Calculated properties

DFT (PBEsol) run on hexagonal Co₆MoTi (space group P6̄m2), at 16 GPa finished: volume = 10.4 Å³/atom